{"compound": "monoclinic HfO₂(1̄11) with hydroxyl coverages of 2.3 OH/nm² (terminal) and 2.3 OH/nm² (bridging)", "system": "reaction O-Hf(NEtMe)3* + OH → O-Hf(NEtMe)2(OH)* + NEtMe (ligand's substitution by a radical; following O-H* + Hf(NEtMe)4 → O-Hf(NEtMe)3* + HNEtMe; the grafted Hf is bonded to two O of the surface), 1.31 nm² surface cell", "method": "r²SCAN+rVV10", "length of the new Hf-O bond in the product [Å]": 2.07}